Computed values

* TaC (tantalum carbide) in Fm3̄m, silver diffusing by the vacancy mechanism, C-site substitutional–vacancy pair, vacancy also on the C site: PBEsol on r2SCAN geometries (remark: not checked against measurements) solute–vacancy binding energy (positive = attractive) 0.11 eV
* SiO₂, primary knock-on oxygen atom, low-quartz structure, supercell of 180 atoms at 0 K, struck atom bound to 2 Si and launched with 13.1 eV along [-0.78 1 -0.22 -0.16], 89° from the vector to a bonded atom, O at forward distance 3.5 Å and lateral offset 0.8 Å, one simulation: r2SCAN molecular dynamics final number of oxygen vacancies (V_O) 1, final number of silicon vacancies (V_Si) 0.00, total number of atoms left in interstitial, off-lattice or antisite positions 3, N_repl (same-species replacements) 0.00, final distance of the primary recoil atom from its original lattice site 3.2 Å
* amorphous-phase CuAl₂, melted and then quenched: r2SCAN on PBEsol geometries (remark: a learned potential made the glass) density of states at the Fermi level 0.32 states/(eV atom), energy above the I4/mcm crystal 0.114 eV/atom
* aqueous conversion of [Zn(NH3)3(H2O)3]²⁺ (octahedral, singlet) to [Zn(NH3)3(H2O)]²⁺ (tetrahedral, singlet), atom balance closed with H2O(liq): ωB97M-V/SMD//B3LYP-D4 with 12 explicit outer waters and a learned potential's vibrations (remark: not checked against measurements; unsure by about 10 kJ/mol) change in standard Gibbs free energy at 25 °C 15.0 kJ mol⁻¹
* amorphous In-Zn oxide (In:Zn = 1:3), Zn atom (bonded to 4 O; 2.87 Å from the defect) at interstitial H (charge -1; as H on metal; nearest metals Zn at 1.7 Å, Zn at 1.8 Å, In at 2.7 Å, Zn at 2.7 Å and Zn at 2.9 Å): LAK on r2SCAN geometries (remark: such values missed their lab check; a learned potential made the glass; usually not the lowest form at this charge; the sign means little, as η is near 1) C_Q(⁶⁷Zn) -15.8 MHz
* H interstitial (H_i) near the interface, m-HfO₂(001) on a-SiO₂, amorphous SiO₂ layer, 1.5 Å away from interface 1, bonded to 1 oxygen when the charge is +1 and to 1 silicon when it is -1: HSE06 (remark: one site in one model; this method missed its lab check; includes rebonding) 1D configuration coordinate offset ΔQ, charge states +1/-1 15.3 amu^½ Å
* clean (110) facet of Mo, reaction AlEt3 → AlEt2* + Et* (AlEt3 = triethylaluminium) at a full inhibitor layer of (dimethylamino)trimethylsilane (bound by SiMe3(NMe2) → SiC5H14N* + ½ H2; 2.0 per nm²), 1.54 nm² supercell, gas pressure 10 Pa: transition-state theory on r2SCAN+rVV10 (remark: not checked against measurements; the inhibitors move aside, over an unknown barrier; with estimated vibrations) activation energy for reaction out of the adsorbed state from the Arrhenius equation at 250 °C 0.24 eV, log10 A (s⁻¹), reaction from the adsorbed state, 250 °C 13.0, decadic logarithm of the rate coefficient in s⁻¹ for reaction out of the adsorbed state at 250 °C 10.8, log10(k_−1/s⁻¹) for the reverse step at 250 °C 3.2, log10 γ (γ = reaction probability per collision) at 250 °C 0.0
* Si(111), with one OH on each top Si atom, surface O atom (bonded to H and Si; level with the surface's top heavy atom; one of 9 alike): r2SCAN ΔSCF on r2SCAN+rVV10 geometries (remark: an idealized termination) O 1s binding energy (referenced to the vacuum level, calibrated to one measured line) 536.43 eV
* cubic Y₂O₃ in Ia3̄, Ni_Y, lowest-energy configuration for each charge state: HSEsol (remark: not checked against measurements) (0/−) thermodynamic transition level above the valence band edge 1.58 eV, pressure coefficient of ε(0/-1) − EV 40 meV/GPa, d(EC − ET)/dp, 0/-1 level -13 meV/GPa
* InGaZnO₄ in the amorphous state, O atom (bonded to 2 In and 2 Ga; 3.00 Å from the defect) at an O vacancy (charge 0; the missing O was bonded to 1 In, 1 Ga and 1 Zn; nearest metals In at 1.4 Å, Ga at 1.6 Å, Zn at 2.3 Å, Zn at 2.8 Å and Zn at 3.0 Å): LAK on r2SCAN geometries (remark: such values missed their lab check; a learned potential made the glass) electric quadrupole coupling constant C_Q of the O-17 nucleus 2.12 MHz
* amorphous Si₄₆N₃₂C₂₆H₂₈ (SiCN:H, [H] = 21 at.%), reaction Si-C + NH3 → Si-NH2 + H-C of one molecule with one Si-C bond, at a typical Si–C linkage of 1.88 Å, target Si bonded to 2 N and 2 C, leaving C to 1 H and 3 Si, with Si–C–X angles of 109°, 114° and 116°: r2SCAN+rVV10 (remark: this method missed its lab check on reaction energies; the glass is a bond-switching model; this glass's gap and easiest reactions may be those of defects) Gibbs free energy of reaction at 25 °C with each gas at 1 bar 0.63 eV, Gibbs free energy of reaction at 400 °C with each gas at 1 bar 1.26 eV, Gibbs free energy of reaction at 900 °C with each gas at 1 bar 2.05 eV
* thermal ALD of Al3Sc on Al/Sc-terminated Al3Sc(111) from Sc(Me-amd)3, then Al(CH3CH(CH2)CH3)3, doses: 10 Pa for 2 s then 100 Pa for 10 s, with 5 s purges, Me-amd: N,N'-dimethylacetamidinate: a mean-field microkinetic model on rev-vdW-DF2 (worse than guessing on published processes) (remark: this model missed its lab check; the precursor already loosens a ligand as it lands; the model has no sink for the precursor's carbon, so any that stays limits growth; saturation is unsure, as dense layers rebuild the surface; no growth of Al3Sc, with solid AlN favoured; that may be false, as this functional puts deposition too far uphill; not yet steady) net areal density of Al atoms added per cycle at 100 °C 0.15 atoms/nm², net areal density of Sc atoms added per cycle at 100 °C 0.00 atoms/nm²